Calculated properties

r2SCAN+rVV10 predicts that H2S adsorbed on bare Pd(111) (coverage 0.95 per nm², intact) has a shortest bond from adsorbate S to surface Pd of 2.29 Å and a largest change in S-H bond length on adsorption of 0.013 Å.
DFT-r2SCAN gives an In atom (bonded to 6 O at 2.11 to 2.44 Å) in amorphous In-Ga-O with In:Ga = 2:1 (defect-free, melt-quenched sample 2) (remark: such values missed their lab check, which had only other elements; a learned potential made the glass) a quadrupole coupling C_Q of ¹¹⁵In of -234 MHz and a field-gradient asymmetry η of 0.57.
RPBE//rev-vdW-DF2 predicts that the decomposition of adsorbed Ti(N(CH3)2)(NH) to adsorbed Ti(NH) and N(CH3)2 species on the N/Ti-terminated (100) surface of TiN (remark: this method puts whole depositions too far uphill) has a reaction energy (each species adsorbed separately) of 1.40 eV.
ωB97X-D3(BJ) gives gaseous AlHBr⁻ (singlet, anion of: bromohydridoaluminium) a Hirshfeld charge on the Al atom of -0.26 e, a Hirshfeld charge on the H atom of -0.27 e and a Hirshfeld charge on the Br atom of -0.47 e.
RPBE on rescaled rev-vdW-DF2 geometries gives B_Mo defect 4.6 Å beneath the Si-terminated hexagonal MoSi2(10-11) surface (B does not stay on-site when relaxed) (remark: the same calculation in rev-vdW-DF2 missed its lab check on pure metals; metastable, as the impurity lies lower away from the site) a substitution energy (B taken from gaseous BH3 minus 3/2 H2, Mo returned to solid Mo) of 3.73 eV.
r2SCAN+rVV10 predicts that single Sb atom on freestanding monolayer 1H-MoS2 with an O_S substitutional defect in the upper face (adsorbed from above) has a Bader charge of Sb of 0.17 e, a Hirshfeld moment of Sb of 2.56 μB, a net spin moment of 3 μB and a shortest Sb-O distance of 2.89 Å.
DFT-r2SCAN gives an O atom (bonded to 1 In, 2 Ga and 1 Zn; 3.39 Å from the defect) at interstitial H (charge -1; as H on metal; nearest metals Ga at 1.7 Å, Zn at 1.9 Å, Ga at 2.4 Å, Ga at 2.6 Å and Ga at 3.2 Å) in amorphous InGaZnO4 generated with a cooling rate of 3 K/ps (remark: such values missed their lab check; a learned potential made the glass; usually not the lowest form at this charge) a quadrupole coupling C_Q of ¹⁷O of -2.19 MHz and a field-gradient asymmetry η of 0.65.
RPBE + dilute-defect thermodynamics predicts that VSi2 (P6222) (0.2 at.% excess V) (remark: the same calculation in r2SCAN missed its lab check on diffusion in compounds) has an effective activation energy at 300 °C of diffusion by the Si vacancy, formation plus migration (in the basal plane) of 1.82 eV and an effective activation energy at 300 °C of diffusion by the Si interstitial, formation plus migration (in the basal plane) of 5.72 eV.